Calculated properties

PET-OMAD-S (machine-learned potential) predicts that Hf6W6BiSb3 (space group R3) has a bulk modulus B of 172 GPa.